Simulation summary

trigonal Pd2AgSn2 (11-20) in P3m1, No. 156, 4.4 Å film by DFT-PBE => computed band gap 0.00 eV
B2 CoAl in Pm-3m, (110) surface, 6.0 Å film by DFT-PBE => computed band gap 0.00 eV [measured: bulk CoAl (Pm-3m): band gap = 0 eV (metallic, no gap)]